When MgScHf (space group I4mm) is calculated with DFT (PBEsol), the N(E) within ~0.2 eV of EF is 0.778 states/eV per atom, the mean magnitude of the group velocity on the Fermi surface is 2.751 10⁵ m/s, the VRH shear modulus G is 39.40 GPa, the aggregate Young's modulus Y (VRH) is 98.21 GPa, the elastic stiffness coefficient c11 is 124.9 GPa and the elastic stiffness coefficient c12 is 27.78 GPa. When Ga5N4P (space group R3m) is calculated with r2SCAN meta-GGA, the N(E) within ~0.2 eV of EF is 0.045 states/eV per atom. When AlGa2 (space group I4/mmm) is calculated with HSE06 hybrid DFT, the N(E) within ~0.2 eV of EF is 0.331 states/eV per atom and the mean magnitude of the group velocity on the Fermi surface is 13.81 10⁵ m/s. We ran SCAN on NiAl3 (space group Pmmm) (-0.8% isotropic strain within the (001) plane) and found that its N(E) within ~0.2 eV of EF is 0.362 states/eV per atom, its mean magnitude of the group velocity on the Fermi surface is 8.209 10⁵ m/s, its E(ε) − E(0) is 0.998 meV/atom and its half-trace of the in-plane stress tensor (compression negative) is -0.727 GPa.